Computed values

3-atom niobium cluster supported on hydroxylated α-Al2O3(0001) bearing 15.3 bridging OH per square nanometre, unreacted with the surface by GGA-PBEsol (remark: the same calculation in r2SCAN+rVV10 missed its lab check; may include a change of the surface itself; rests on an intact structure that is metastable against reacting with the surface) -> flat-lying to heaped or upright conversion energy -0.25 eV
4-atom W cluster on the bare m-ZrO2(-111) surface, unreacted with the surface by HSE06+D3(BJ)//r²SCAN+rVV10 (remark: the same calculation in r2SCAN+rVV10 missed its lab check) -> flat-lying to heaped or upright conversion energy 0.32 eV
adsorbed Ti 4-mer on clean rutile-type TiO2(110), unreacted with the surface by HSE06+D3(BJ)//r²SCAN+rVV10 (remark: the same calculation in r2SCAN+rVV10 missed its lab check; a larger cell may hold a lower, longer shape; rests on an intact structure that is metastable against reacting with the surface; the program warned about an electronic state; its magnetic state differs between methods; depends on the slab's thickness) -> flat-lying to heaped or upright conversion energy 2.28 eV
Mn_6/ZnO(10-10) (wurtzite, bare surface), unreacted with the surface by HSE06+D3(BJ)//r²SCAN+rVV10 (remark: the same calculation in r2SCAN+rVV10 missed its lab check; a larger cell may hold a lower, longer shape; the program warned about an electronic state; the flat form isn't level) -> flat-lying to heaped or upright conversion energy 0.10 eV
magnesium cluster (n = 3) on a bare InP(110) substrate, unreacted with the surface by r²SCAN+rVV10 (remark: this method missed its lab check; may include a change of the surface itself; the flat form isn't level) -> flat-lying to heaped or upright conversion energy 1.50 eV
adsorbed Ir4 cluster on an α-cristobalite SiO2(101) slab with areal densities of 2.4 nm⁻² for OSi(CH3)3 and 2.4 nm⁻² for OH, unreacted with the surface by rev-vdW-DF2 (remark: the same calculation in r2SCAN+rVV10 missed its lab check; may include a change of the surface itself; an atom lies within the surface; rests on an intact structure that is metastable against reacting with the surface; the flat form isn't level) -> flat-lying to heaped or upright conversion energy 0.26 eV
a 4-atom Sb cluster on θ-TaN(0001), with a full layer of NH in the places of the next N, unreacted with the surface by RPBE (remark: the same calculation in r2SCAN+rVV10 missed its lab check; an idealized termination) -> flat-lying to heaped or upright conversion energy -1.58 eV
2-atom zinc cluster on the (110) surface of molybdenum, unreacted with the surface by r²SCAN+rVV10 (remark: this method missed its lab check) -> flat-lying to heaped or upright conversion energy 1.49 eV
Co_4 supported on β-Si3N4 (10-10) with 4.5 NH2 per nm² and 4.5 NH per nm², unreacted with the surface by rev-vdW-DF2 (remark: the same calculation in r2SCAN+rVV10 missed its lab check; may include a change of the surface itself; an atom lies within the surface; the flat form isn't level) -> flat-lying to heaped or upright conversion energy 0.02 eV
a 5-atom Pd cluster on monolayer 1T-PtSe2, unreacted with the surface by GGA-PBEsol (remark: the same calculation in r2SCAN+rVV10 missed its lab check; rests on an intact structure that is metastable against reacting with the surface) -> flat-lying to heaped or upright conversion energy 0.13 eV
bismuth cluster (n = 3) on a bare TiC(100) substrate, unreacted with the surface by GGA-PBEsol (remark: the same calculation in r2SCAN+rVV10 missed its lab check) -> flat-lying to heaped or upright conversion energy 1.38 eV
3-atom zinc cluster on the (111) surface of copper, unreacted with the surface by r²SCAN+rVV10 (remark: this method missed its lab check; the heaped form may be barely stable, or a saddle) -> flat-lying to heaped or upright conversion energy 1.22 eV